BiSbSc$_{2}$ (Pbcm, No. 57), (010) facet, d$_{slab}$ = 10.8 Å | LDA | density of states within about 0.2 eV of the Fermi level 0.215 states/eV per atom
Cd$_{2}$Cs$_{2}$SnTe$_{4}$ (C2/m, No. 12) | SevenNet-l3i5 (machine-learned potential) | energy of formation -0.68 eV/atom